Relaxed structures from a DFT study of the aqueous equilibrium [Mn(C6H5O2)(H2O)4]⁺ ⇌ [Mn(C6H4O2)(H2O)4] + H⁺; ligand, in any protonation state: catecholate

They can include metastable forms and fragments. Learned potentials proposed many of the starting structures.

A dissolved species (6 C, 15 H, 1 Mn and 7 O atoms, charge +1, sextet), relaxed in B3LYP-D4 in a continuum of water:
29
pbc="F F F"
Mn 1.678 0.448 0.162
O -1.109 -0.007 -1.648
C -1.915 -0.451 -0.609
C -3.257 -0.754 -0.829
C -4.069 -1.201 0.221
C -3.512 -1.339 1.497
C -2.166 -1.033 1.714
C -1.318 -0.579 0.677
O -0.048 -0.299 0.911
H -3.664 -0.637 -1.838
H -5.12 -1.436 0.037
H -4.128 -1.686 2.331
H -1.728 -1.14 2.71
O 2.088 1.712 1.972
O 3.11 -1.048 1.042
O 3.518 1.402 -0.715
O 1.513 -0.904 -1.645
O 0.549 2.085 -0.918
H 3.165 -1.057 2.011
H 3.413 1.836 -1.577
H 0.571 -0.762 -1.882
H 2.633 2.503 1.833
H 1.006 2.54 -1.642
H 1.305 2.021 2.456
H 4.291 0.822 -0.813
H 2.024 -0.65 -2.43
H 2.951 -1.971 0.788
H -0.164 1.558 -1.34
H -1.617 0.027 -2.475

A dissolved species (6 C, 13 H, 1 Mn and 6 O atoms, charge +1, sextet), relaxed in B3LYP-D4 in a continuum of water:
26
pbc="F F F"
Mn -1.352 -0.574 -0.554
O 0.047 -0.224 1.222
C 1.188 0.465 0.849
C 2.188 0.822 1.745
C 3.315 1.518 1.281
C 3.413 1.841 -0.076
C 2.399 1.477 -0.971
C 1.256 0.778 -0.535
O 0.269 0.415 -1.345
H 2.082 0.555 2.8
H 4.104 1.802 1.981
H 4.287 2.383 -0.447
H 2.476 1.731 -2.032
O -2.686 -0.9 -2.284
O -2.526 1.312 -0.188
O -2.723 -1.523 0.921
O -0.507 -2.618 -0.983
H -1.998 2.126 -0.224
H -2.847 -1.813 -2.573
H -3.313 -2.218 0.586
H -0.666 -3.3 -0.311
H 0.021 -0.417 2.172
H 0.452 -2.627 -1.133
H -3.557 -0.473 -2.264
H -2.311 -1.899 1.716
H -3.014 1.36 0.65

A dissolved species (6 C, 11 H, 1 Mn and 5 O atoms, charge +1, sextet), relaxed in B3LYP-D4 in a continuum of water:
23
pbc="F F F"
Mn -0.029 -1.55 0.735
O -0.738 -0.235 -0.963
C -0.264 1.059 -0.836
C -0.552 2.071 -1.742
C -0.025 3.355 -1.528
C 0.78 3.592 -0.409
C 1.063 2.564 0.499
C 0.547 1.269 0.309
O 0.784 0.254 1.139
H -1.185 1.855 -2.607
H -0.248 4.157 -2.235
H 1.194 4.589 -0.236
H 1.694 2.748 1.373
O 0.902 -2.895 -0.677
O -2.062 -2.129 1.168
O 0.677 -2.629 2.497
H -1.296 -0.359 -1.747
H 0.672 -2.814 -1.617
H 0.932 -3.847 -0.489
H -2.742 -1.993 0.487
H -2.245 -2.999 1.559
H 0.551 -3.592 2.536
H 1.591 -2.473 2.784

A dissolved species (6 C, 15 H, 1 Mn and 7 O atoms, charge +1, sextet), relaxed in B3LYP-D4 in a continuum of water:
29
pbc="F F F"
Mn -0.381 1.681 -0.06
O 1.318 -0.669 2.28
C 0.971 -1.541 1.304
C 0.588 -2.853 1.62
C 0.215 -3.754 0.618
C 0.218 -3.358 -0.724
C 0.619 -2.06 -1.059
C 1.005 -1.172 -0.059
O 1.358 0.12 -0.423
H 0.571 -3.147 2.673
H -0.089 -4.767 0.891
H -0.083 -4.055 -1.509
H 0.645 -1.724 -2.098
O -0.74 1.289 -2.236
O -1.986 3.214 -0.029
O -1.947 0.089 0.218
O 0.268 1.583 1.877
O 1.055 3.279 -0.702
H 0.891 0.281 2.129
H 2.083 0.44 0.143
H -0.067 0.733 -2.663
H -0.838 2.062 -2.814
H -2.888 2.913 -0.226
H -1.854 4.008 -0.572
H -2.045 -0.51 -0.541
H -1.772 -0.496 0.974
H -0.388 1.778 2.561
H 1.544 3.12 -1.526
H 1.729 3.515 -0.045

A dissolved species with 12 outer waters (6 C, 37 H, 1 Mn and 18 O atoms, charge +1, sextet), relaxed in B3LYP-D4 in a continuum of water:
62
pbc="F F F"
Mn -0.282 -0.113 -0.772
O 0.59 -0.138 1.297
C 1.82 0.465 1.376
C 2.484 0.692 2.579
C 3.737 1.324 2.573
C 4.303 1.73 1.362
C 3.627 1.508 0.154
C 2.374 0.874 0.138
O 1.694 0.631 -0.994
H 2.017 0.38 3.516
H 4.258 1.5 3.517
H 5.278 2.224 1.35
H 4.067 1.82 -0.796
O -0.963 0.093 -2.89
O -1.392 1.779 -0.333
O -2.068 -1.097 0.202
O 0.247 -2.267 -1.223
H -0.874 2.626 -0.441
H -1.201 -0.818 -3.202
H -2.789 -1.264 -0.456
H 0.12 -2.806 -0.411
H 0.393 -0.747 2.076
H 1.2 -2.29 -1.482
H -1.822 0.579 -2.867
H -1.78 -1.977 0.544
H -1.752 1.751 0.58
O 0.466 1.583 -4.746
H -0.186 2.09 -5.254
H -0.068 1.015 -4.142
O 0.08 3.956 -0.787
H 0.678 3.617 -1.509
H -0.421 4.683 -1.185
O -2.586 0.856 2.034
H -2.516 0.072 1.434
H -3.527 1.089 2.045
O 2.778 -1.632 -2
H 2.462 -0.727 -1.737
H 2.878 -1.6 -2.963
O -3.299 1.343 -2.241
H -3.726 2.113 -2.646
H -2.758 1.678 -1.486
O -1.716 -2.508 -3.214
H -2.543 -2.275 -2.742
H -1.053 -2.644 -2.502
O -0.753 -3.31 1.127
H -0.459 -2.9 1.978
H -1.108 -4.184 1.348
O -3.875 -1.318 -1.803
H -4.803 -1.553 -1.651
H -3.865 -0.358 -2.025
O -1.784 -0.211 4.451
H -2.548 -0.647 4.858
H -2.132 0.204 3.624
O 1.741 2.794 -2.57
H 1.297 2.501 -3.397
H 1.78 1.964 -2.02
O 2.342 -2.207 4.659
H 2.642 -3.129 4.696
H 3.044 -1.74 4.177
O 0.038 -1.8 3.227
H -0.619 -1.308 3.783
H 0.837 -1.968 3.783

A dissolved species with 12 outer waters (6 C, 39 H, 1 Mn and 19 O atoms, charge +1, sextet), relaxed in B3LYP-D4 in a continuum of water:
65
pbc="F F F"
Mn 0.257 0.478 0.615
O -2.62 0.183 -1.306
C -3.229 -0.672 -0.414
C -4.307 -1.476 -0.789
C -4.894 -2.355 0.131
C -4.388 -2.424 1.432
C -3.304 -1.622 1.806
C -2.694 -0.729 0.902
O -1.675 0.044 1.274
H -4.687 -1.408 -1.811
H -5.739 -2.976 -0.174
H -4.834 -3.104 2.162
H -2.901 -1.672 2.821
O 0.481 1.807 2.349
O 1.477 -1.076 1.624
O 2.244 1.1 -0.307
O -0.113 -0.944 -1.146
O -0.585 2.065 -0.816
H 2.06 -0.681 2.324
H 2.087 1.457 -1.213
H -0.988 -0.607 -1.442
H 0.852 2.725 2.291
H -0.045 2.026 -1.64
H -0.349 1.86 2.877
H 2.794 0.288 -0.42
H 0.453 -0.919 -1.958
H 0.963 -1.829 2.024
H -1.447 1.653 -1.034
H -3.072 0.185 -2.192
O 3.458 -1.363 -0.218
H 2.752 -1.485 0.464
H 4.297 -1.407 0.263
O 3.202 0.221 3.276
H 4.027 -0.263 3.428
H 3.459 1.001 2.729
O -0.796 -3.447 -0.2
H -0.257 -4.108 -0.659
H -0.518 -2.58 -0.582
O 3.691 2.407 1.591
H 4.599 2.582 1.303
H 3.236 1.998 0.813
O -1.984 1.428 3.492
H -2.631 2.13 3.324
H -1.982 0.866 2.661
O -3.749 0.298 -3.738
H -3.593 -0.509 -4.253
H -3.356 1.008 -4.271
O 3.468 -2.313 -2.773
H 3.278 -3.263 -2.802
H 3.473 -2.078 -1.813
O 1.644 4.243 2.073
H 2.478 3.788 1.828
H 1.188 4.466 1.227
O 1.319 1.818 -2.767
H 1.652 2.446 -3.425
H 1.364 0.919 -3.175
O 1.342 -0.805 -3.447
H 2.138 -1.385 -3.298
H 0.886 -1.164 -4.223
O -0.076 -3.122 2.413
H -0.363 -3.335 1.488
H 0.404 -3.906 2.718
O 0.027 4.69 -0.117
H 0.398 5.063 -0.931
H -0.271 3.785 -0.367
